Simulation summary

rev-vdW-DF2 run on bare Cu(100), ordered monolayer of the carboxylic acid C13H10O2 (R-COOH → RCOO* + ½ H2, R = biphenyl-4-yl) (remark: not checked against measurements; a small difference, which magnifies errors) finished: reaction energy per additional molecule as coverage goes from 3.94 to 4.51 nm⁻² (negative if favourable) = -1.7 eV, reaction energy per additional molecule as coverage goes from 4.51 to 5.26 nm⁻² (negative if favourable) = -0.9 eV